Calculated properties

Formula & Symmetry & Case & Method & Remark & Result \\
\hline
isolated slab with 8 metal-atom layers built from bulk P42/nmc Hf$_{0.5}$Zr$_{0.5}$O$_2$ in the (112) orientation & - & cations ordered in alternating Hf and Zr planes, 1 HF added to each face of the 37 Å² surface cell, Miller indices for a 3.6 × 3.6 × 5.2 Å cell & r2SCAN+rVV10 & not checked against measurements; it may have no barrier to the lower form; sensitive to the arrangement of H; only metastable & spacing between cation layers 1 and 2 (counted from the face with the higher vacuum level) 1.657 Å; spacing between cation layers 2 and 3 (counted from the face with the higher vacuum level) 1.891 Å; spacing between cation layers 3 and 4 (counted from the face with the higher vacuum level) 1.812 Å; spacing between cation layers 4 and 5 (counted from the face with the higher vacuum level) 1.807 Å; spacing between cation layers 5 and 6 (counted from the face with the higher vacuum level) 1.811 Å; spacing between cation layers 6 and 7 (counted from the face with the higher vacuum level) 1.871 Å \\
amorphous InGaZnO$_4$ cooled from the melt at 270 K/ps & - & O atom (bonded to 2 Ga and 1 Zn; 2.97 Å from the defect) at an O vacancy holding two H (charge +2; as one H on metal and a hydroxyl; the missing O was bonded to 2 In and 2 Ga; nearest metals Ga at 1.8 Å, In at 2.0 Å, Ga at 2.4 Å, In at 2.6 Å and In at 3.7 Å) & HSE06 on r2SCAN geometries & such values missed their lab check; a learned potential made the glass & quadrupole coupling C_Q of ¹⁷O 5.19 MHz \\
gaseous CH3CHOH & - & - & ωB97X-D3(BJ) & - & dipole moment 1.37 D \\
amorphous HfO$_2$ film surface with an areal OH density of 6.7/nm² & - & reaction O-H* + Ru(chd)(CO)3 → O-Ru(CO)3(chd·H)* (Ru(chd)(CO)3 = tricarbonyl(1,3-cyclohexadiene)ruthenium), in-plane cell area 1.19 nm² & ωB97M-V//r2SCAN+rVV10 & r2SCAN+rVV10 missed its lab check on barriers; a lower path may exist; one patch of a glass that a learned potential made & activation barrier (from the adsorbed state) 2.38 eV; transition-state energy (relative to the separated reactants) 1.25 eV \\
hexagonal SiC (4H, P6₃mc) with 1.0×10²¹ Al atoms/cm³ occupying 2.08% of the Si positions & - & ordered array of neutral impurities on hexagonal (h) sites, 4 nearest-neighbor C, pure host's r2SCAN lattice, local symmetry 3m, spin-orbit coupling neglected & TASK on r2SCAN geometries & not checked against measurements & theoretical band gap of the undoped host 2.954 eV \\
(2×1)-reconstructed Ge(100) surface with each dimer atom capped by a single H & - & band of the bend of GeH bonded to three Ge (10 modes per cell) at the reacting site before the step Ge-H* + Hf(NEtMe)4 → Ge-Hf(NEtMe)3* + HNEtMe, 1.3 nm² per periodic cell & rev-vdW-DF2 & not checked against measurements & infrared intensity (per cell, field normal to the surface) 1.4 km/mol \\
Si$_3$N$_4$/Al$_{0.25}$Ga$_{0.75}$N (polar faces) & - & Al dangling bond (backed by three N) (charge 0; spin moment 1 μB; 0.7 Å into the Al0.25Ga0.75N from the interface at the metal face (0001) of Al0.25Ga0.75N; nearest its centre are Al at 0.0 Å, N at 1.9 Å and N at 1.9 Å) in a stack & PBEsol on HSE06 geometries & atoms' shifts narrowly missed their lab check; one small model of the interface & initial-state Al 2p binding-energy shift caused by the defect (one atom 0.0 Å from the defect's centre) 0.51 eV; initial-state N 1s binding-energy shift caused by the defect (one atom 1.9 Å from the defect's centre, the lower in value of 2 sorts there) 0.03 eV; initial-state N 1s binding-energy shift caused by the defect (mean over 2 atoms 1.9 Å from the defect's centre, the higher in value of 2 sorts there) 0.10 eV; initial-state Al 2p binding-energy shift caused by the defect (one atom 3.1 Å from the defect's centre) 0.04 eV; initial-state Ga 2p binding-energy shift caused by the defect (mean over 2 atoms 3.1 Å from the defect's centre) 0.01 eV; initial-state N 1s binding-energy shift caused by the defect (one atom 3.2 Å from the defect's centre) 0.00 eV \\
B$_2$Zr & P6/mmm & interstitial H diffusion, H adjacent to 2 B at the highest saddle for diffusion parallel to the (001) plane & DFT (r2SCAN) & - & Bader charge of H -0.70 e; Bader volume of H 3.8 Å³ \\
Ru & P6$_3$/mmc & interstitial H diffusion, w/o tunneling, ∥ [001] (fastest axis), P_H$_2$ = 1 bar, hypothetical dilute solid solution with no compound formed & r2SCAN + harmonic transition-state theory & this method missed its lab check on activation energies & log10 of the permeability in atoms/(m s) (100 °C) 7.5; log10 of the permeability in atoms/(m s) (400 °C) 12.7; log10 of the permeability in atoms/(m s) (800 °C) 15.1 \\
In-Ga-Zn oxide (amorphous, 1:3:2 metal atomic ratio) & - & Zn atom (bonded to 5 O; 3.94 Å from the defect) at an O vacancy holding one H (charge -1; as H on metal; the missing O was bonded to 1 In and 2 Ga; nearest metals Ga at 1.8 Å, Ga at 2.0 Å, Ga at 2.8 Å, In at 3.0 Å and Zn at 3.3 Å) & HSE06 on r2SCAN geometries & such values missed their lab check; a learned potential made the glass; metals trap two of the electrons, and in HSE06 such forms are almost never as stable as charge +1; includes a lasting rearrangement of the glass & quadrupole coupling C_Q of ⁶⁷Zn -14.3 MHz \\
gaseous CoCl2(py) & - & py: pyridine & PBE0-D3(BJ) & - & Co-Cl distance (centre to ligand) 2.152 Å; Co-N distance (centre to ligand) 2.043 Å; intrinsic atomic orbital charge on the central Co 1.20 e; Bader charge on the central Co 1.19 e \\
low quartz (O$_2$Si) & - & Mg substituting for Si next to an interstitial H atom, charge 0, spin 1/2, about C1 symmetry, nucleus: Si with 4 O at 1.61 to 1.62 Å, 3.81 Å from the atom with the most spin & PBEsol on HSE06 geometries & - & net spin on the atom (in its Voronoi cell) 0.000 electrons \\